Calculated properties

the Y₂CoGa₈(0 0 1) surface in P4/mmm, no. 123 was studied in RPBE (remark: on the YGa side of (001), next to Ga and Y), where its RPBE energy barrier for N₂ dissociation from the molecularly adsorbed state equals 2.40 eV, its RPBE activation energy for N₂ dissociation from the gas phase equals 2.19 eV and its transition-state energy ETS for dissociative adsorption of N₂ with the RPBE functional equals 2.192 eV.

Within RPBE, the Ho₅GaS₄(3 1 0) surface in I4/m, no. 87 (remark: on (310), next to Ga and Ho) is found to have a RPBE energy barrier for N₂ dissociation from the molecularly adsorbed state of 0.80 eV and a RPBE dissociative adsorption energy of N₂ (adjacent fragments) of -1.25 eV.